the reaction Ru(cymene)(tmm)* → Ru(cymene)* + tmm* on Ru(0001) precovered with 7.5 O per nm², 1.59 nm² cell, cymene: p-cymene, tmm: trimethylenemethane by harmonic transition-state theory on rev-vdW-DF2 (remark: this method missed its lab check on clean surfaces' barriers; any barrier to entering the layer is left out; only an estimate, as no saddle converged; may be too fast, as any rise to the separated fragments isn't counted) -> log10 of the unblocked reaction probability per gas-surface encounter at 300 °C (no blocking by the layer) 0.0
PtAl2 (Fm-3m), V migration by the vacancy mechanism, on Al's site, paired with a vacancy of Al by r²SCAN -> Bader charge of V in the lowest-energy configuration 1.18 e, magnetic moment of the vanadium atom in the minimum-energy configuration 1.98 μB, relaxation volume in the lowest-energy state -5.2 Å3, shortest V–Pt interatomic distance in the most stable configuration 2.54 Å, shortest V–Al interatomic distance in the most stable configuration 2.92 Å
RuSi (Pm-3m), interstitial Br, most stable site, Br next to 2 Si and 4 Ru, host Si displaced off the lattice sites by r²SCAN -> ħω_min of the three Br normal modes (frozen host) 26 meV, ħω_2 of Br in the frozen host (ω$_{1}$ ≤ ω$_{2}$ ≤ ω$_{3}$) 26 meV, highest vibrational mode energy ħω of Br (host atoms fixed) 37 meV
CH$_{3}$CHOH(ads) on Rh(111) precovered with cyclopentadienyl (Cp) groups at 1.9 per nm², lateral cell area: 1.57 nm² by RPBE//rev-vdW-DF2 (remark: the same calculation in rev-vdW-DF2 missed its lab check on clean surfaces; the clean surface's cell may differ in width) -> ΔE$_{ads}$ relative to the clean surface (positive = weaker adsorption) 0.25 eV
MgZn$_{7}$Se$_{8}$ (F$\bar{4}$3m), Ta dopant on a Mg site, atomically ordered alloy by DD-RSH-CAM -> ZPL position for electron capture by a center of charge +2 2.00 eV, lattice relaxation energy for electron capture by the +2 charge state 0.28 eV, average phonon energy for electron capture in charge state +2 25 meV, lower-bound estimate of the Huang–Rhys parameter S for electron trapping in charge state +2 11.2, classical electron capture barrier for charge state +2 2.66 eV, PL band maximum ħω_max for radiative capture of a CBM electron in charge state +2 1.72 eV
amorphous In-Ga-Zn oxide (In:Ga:Zn = 3:2:1), O atom (bonded to 2 In and 1 Ga; 2.86 Å from the defect) at an O vacancy holding one H (charge +1; as H on metal; the missing O was bonded to 1 In, 1 Ga and 1 Zn; nearest metals Ga at 1.8 Å, Zn at 1.9 Å, In at 2.3 Å, Ga at 3.2 Å and Ga at 3.5 Å) by LAK on r2SCAN geometries (remark: such values missed their lab check; a learned potential made the glass) -> C_Q(¹⁷O) 4.42 MHz
In$_{2}$O$_{3}$ in the amorphous state, In atom (bonded to 5 O; 2.72 Å from the defect) at interstitial H (charge -1; as a hydroxyl; nearest metals In at 2.6 Å, In at 2.7 Å, In at 2.7 Å, In at 2.8 Å and In at 2.9 Å) by HSE06 on r2SCAN geometries (remark: such values missed their lab check, which had only other elements; a learned potential made the glass; it may ionize in a larger cell; metals trap two of the electrons, and in HSE06 such forms are almost never as stable as charge +1; includes a lasting rearrangement of the glass) -> C_Q(¹¹⁵In) -205 MHz
amorphous phase of In-Ga-Zn-O with 2:1:3 cation stoichiometry, In atom (bonded to 6 O; 2.65 Å from the defect) at interstitial H (charge +1; as a hydroxyl; nearest metals In at 2.5 Å, In at 2.7 Å, In at 2.8 Å, Zn at 2.9 Å and Zn at 3.1 Å) by r²SCAN (remark: not checked against measurements; a learned potential made the glass; without the cell's charged background, about 0.2 eV higher per unit of positive charge; with the core hole its sign may differ) -> In 1s XPS binding energy shift (initial-state approximation) referenced to the mean of all In sites in the defect-free film 0.18 eV, In 1s BE shift (initial state only, same atom, defective minus pristine) 0.26 eV
rutile-type TiO$_{2}$ with 4 substitutional Sb and 1 vacancy, both on the Ti sublattice, per 16 formula units, most stable configuration found, fully relaxed, C2/m symmetry, ideal rutile axes, a ≤ b by DFT-LDA (remark: the same calculation in PBEsol on the r2SCAN+rVV10 structure missed its lab check; the rutile cell can't hold a distortion that may lower it) -> high-frequency dielectric constant along a 5.79, bb component of the electronic dielectric tensor 5.85, ε$_{∞}$ along c 6.89
rhombohedral LaAlO$_{3}$ (R$\bar{3}$c), N dopant on an O site neighboring a Mg dopant on an Al site, charge +2, C1 symmetry, local vibrational mode: the 2nd highest of 2 found about its light atoms by r²SCAN (remark: its lab check passed, but had no case like this) -> Δω$_{harm}$ (¹⁴N → ¹⁵N at the defect N) -5.8 cm^-1, ¹⁶O → ¹⁸O isotope shift of the harmonic frequency for a nearby O atom -26.5 cm^-1
(001)-oriented polar orthorhombic Hf$_{0.5}$Zr$_{0.5}$O$_{2}$ (space group Pca2_1) between short-circuited (110)-oriented tungsten electrodes, 8 cation planes thick, ordered alloy, bcc W strained to fit the film, abrupt single-domain model, polarization counted from cubic fluorite, with Hf in place of all the outermost cations at its top interface, polarized toward the top interface, at the interface that the polarization points away from by r2SCAN+rVV10 (remark: not checked against measurements) -> vertical distance between the outermost film cations and the electrode's surface plane 2.80 Å, corrugation of the electrode plane nearest the film 0.24 Å, net Bader charge on the half of the electrode adjacent to the interface 3.24 e/nm², mean Bader charge q$_{Bader}$ of the film's outermost O -1.25 e, signed distance from the film's outermost cation plane to its outermost oxygen atom (outward positive) 1.49 Å
transfer of a CH$_{3}$CH(CH$_{2}$)CH$_{3}$ ligand from adsorbed Al(CH$_{3}$CH(CH$_{2}$)CH$_{3}$)2(EtCp) to the Al/Co-terminated CoAl(110) surface, leaving Al(CH$_{3}$CH(CH$_{2}$)CH$_{3}$)(EtCp)* by harmonic transition-state theory on rev-vdW-DF2 (remark: this method missed its lab check on barriers; the program warned about an electronic state; an adsorbate's ring lies on the surface, and has nearly left its metal) -> log10 of the forward rate constant in s⁻¹ at 200 °C 9.7, log10 of the forward rate constant in s⁻¹ at 300 °C 10.2, log10 of the forward rate constant in s⁻¹ at 400 °C 10.5, common logarithm of the rate constant of the back reaction in s⁻¹ per site, at 300 °C and unit coverages 4.6
amorphous In-Ga-Zn oxide (In:Ga:Zn = 3:1:1), O atom (neighbours Ga at 1.85 Å (which has 4 O), Ga at 1.87 Å (4 O), In at 2.12 Å (5 O); 2.42 Å from the defect) at an O vacancy (charge +2; the missing O was bonded to 2 In and 1 Ga; nearest metals Ga at 2.1 Å, In at 2.2 Å, In at 2.3 Å, In at 3.2 Å and Zn at 3.3 Å) by r2SCAN with half a core hole (remark: such values missed their lab check; a learned potential made the glass; includes a lasting rearrangement of the glass) -> change in oxygen K-edge X-ray absorption onset energy from that of the same atom without the defect 0.24 eV, shift of the intensity-weighted mean energy of the O K-edge absorption vs. the same atom with the defect absent -0.04 eV
carbon-doped AlAs (F-43m) with a dopant concentration of 3.4×10²⁰ atoms/cm³ (1.56% of the aluminum replaced), periodically repeated neutral dopants, lattice constants fixed at the undoped r2SCAN values, no SOC by TASK on r2SCAN geometries (remark: not checked against measurements) -> total magnetization per dopant atom 0.93 μB, magnetic moment of the carbon atom 0.15 μB, magnetic moment on the atoms neighboring C 0.18 μB
zircon-type ZrSiO$_{4}$, missing Zr atom neighboring a P dopant on a Si site, charge-state-specific ground-state geometry by HSE (remark: not checked against measurements) -> (-3/-1) defect level above the top of the valence band 1.82 eV, ∂(ε(-1/-3) − E$_{VBM}$)/∂P 15 meV/GPa, pressure coefficient of the (-1/-3) transition level relative to the conduction band, as depth below the CBM 12 meV/GPa
non-crystalline SiOₓ of composition x = 1.75 (Si$_{40}$O$_{70}$ cell), reaction Si-Si + NH3 → Si-NH2 + H-Si of one molecule with one Si-Si bond, at one 2.35 Å bond picked as typical, with the attacked Si bonded to 3 O and 1 Si, and the leaving Si to 3 O and 1 Si at angles of 102°, 103° and 132° to the bond, before the molecule comes by r2SCAN+rVV10 (remark: the glass is a bond-switching model) -> Bader atomic charge Q of the attacked silicon centre 2.55 e, net atomic charge of the leaving Si from Bader analysis 2.36 e
Ir interstitial in a-AlN, net charge 0, mean of per-cell minimum-energy sites by r2SCAN+rVV10 on r2SCAN geometries (remark: not checked against measurements; a learned potential made the glass) -> insertion energy relative to bulk Ir 2.30 eV, solution energy relative to a free Ir atom -5.28 eV
water-induced Ge–O bond scission in the SiGe-oxide model cluster Ge(OH)$_{3}$-OSiH$_{3}$ in aqueous media, associative path, 1 extra explicit water, pure water by ωB97M-V/SMD//B3LYP-D4 (remark: this method missed its lab check) -> in vacuo electronic energy contribution to the free energy of activation at 25 °C 20.3 kJ mol⁻¹, continuum solvation component of the Gibbs free energy barrier at 25 °C 3.1 kJ mol⁻¹, zero-point energy contribution to the Gibbs free energy of activation at 25 °C 7.6 kJ mol⁻¹, thermal enthalpy term in the activation free energy at 25 °C -8.0 kJ mol⁻¹, −TΔS‡ at 25 °C 56.0 kJ mol⁻¹
the aqueous cleavage of the Si-C bond of Si(OH)3-CH2F (a cluster model of a low-k film, as made or after a plasma) by water, 3 further explicit waters, in pure water, associative path by r2SCAN-D4/SMD//B3LYP-D4 (remark: this method missed its lab check; in ωB97M-V/SMD it lies below a neighboring minimum, so is no barrier from that side) -> free energy of activation from the separated reactants to the first transition state at 25 °C (Si–O bond formation with 2 hydrogen transfers) 66.3 kJ mol⁻¹
β-Si$_{3}$N$_{4}$(0001) covered with NH$_{2}$ (6.0 nm⁻²) and NH (6.0 nm⁻²), band of the antisymmetric deformation of CH3 bonded to C (mixed with the bend of CH bonded to two C and Ru; 3 modes per cell) at the reacting site after the step N-H* + Ru(EtCp)(dmpd) → N-Ru(EtCp)* + Hdmpd (dmpd = 2,4-dimethylpentadienyl), A$_{cell}$ = 1.5 nm² by rev-vdW-DF2 (remark: such values missed their lab check in r2SCAN+rVV10; the product may have lower forms) -> ω$_{harm}$ (intensity-weighted mean) 1443 cm^-1
Si, substitutional Sn impurity neighboring a substitutional S impurity, charge +1, spin 1/2, about C3v symmetry, nucleus: Sn with 3 Si at 2.53 Å and 1 S at 2.65 Å, part of the defect, 4.03 Å from the atom with the most spin by HSE (remark: probably depends on the cell's size) -> Voronoi atomic spin population ρ 0.067 electrons, N$_{s}$↑ − N$_{s}$↓ in the atom's PAW sphere 0.002 electrons, atomic p spin population ρ$_{p}$ (PAW sphere) 0.032 electrons
baddeleyite (ZrO$_{2}$), interstitial H atom neighboring a Cl dopant on an O site, charge -1, at a 3-fold site of O, C1 symmetry, local vibrational mode: the 3rd highest of 3 by RPBE at r2SCAN's lattice -> ω$_{harm}$ (72-site cell, 1 k-point) 882 cm^-1
cubic diamond (C), substitutional O impurity neighboring a substitutional Ge impurity, charge 0, Cs symmetry, atom: the defect's O, with 2 C and 1 Ge as neighbours by r²SCAN -> on-site IFC along the stiffest principal axis (rest of the lattice fixed) 47.7 eV/Å², on-site force constant along the intermediate principal axis (all other atoms fixed) 44.1 eV/Å², on-site force constant along the softest direction (all other atoms fixed) 14.5 eV/Å²
wurtzite GaN (P63mc), Mn on Ga's site next to Si on Ga's site, charge 0, spin 5/2, about Cs symmetry, nucleus: Ga with 4 N at 1.90 to 1.96 Å, 3.19 Å from the atom with the most spin, mean of 2 alike by DD-PBE0 on HSE06 geometries -> e²qQ/h for ⁶⁹Ga -11.1 MHz, Voronoi atomic spin population ρ 0.011 electrons